Simulation summary

NbNi3 in No. 59, r2SCAN-optimized geometry with lattice parameters a < c < b; PBEsol + Boltzmann transport with a constant relaxation time (remark: the same calculation in r2SCAN missed its lab check on Hall coefficients for a constant mean free path; a component's sign depends on the scattering that is assumed; so anisotropic that a polycrystal's value can lie far from the mean); weak-field ordinary Hall coefficient at 295 K with the magnetic field along the a axis: 7.38 ×10⁻¹⁰ m³/C; ordinary low-field Hall coefficient RH for B ∥ b at 295 K (negative for electrons): 5.29 ×10⁻¹⁰ m³/C; ordinary weak-field Hall coefficient at 295 K with the field along the c axis (negative for electron-like carriers): 2.44 ×10⁻¹⁰ m³/C; directionally averaged low-field Hall coefficient R0 at T = 295 K: 5.03 ×10⁻¹⁰ m³/C
SiOCH model surface of methylated a-SiO2 (2.8 Si-CH3/nm², 1.4 OH/nm²), reaction O-H* + RuO4 → O-RuO3(OH)*, at a gas pressure of 10 Pa, in a 1.45 nm² simulation cell; transition-state theory on ωB97M-V//r2SCAN+rVV10 (remark: r2SCAN+rVV10 missed its lab check on sticking probabilities; a lower, reacted state exists; one patch of a glass that a learned potential made; the slab may have a lower form; with estimated vibrations); log10(k/s⁻¹) from the adsorbed state at 250 °C: -2.6